| crystal | symmetry | method | volume [Å³/atom] |
|---|---|---|---|
| PbSnTi6 | Amm2, #38 | PET-MAD-S 1.6 (machine-learned potential) | 18.3 |